According to PET-OMAD-S (machine-learned potential), LuCuSn [P63mc, No. 186] (+0.8% biaxial strain parallel to (10-10)) has an average volume per atom of 20.3 Å³ per atom.
According to GGA-PBE, GeRuSe4 [Cmmm] (at 1 GPa) has an average volume per atom of 22.3 Å³ per atom.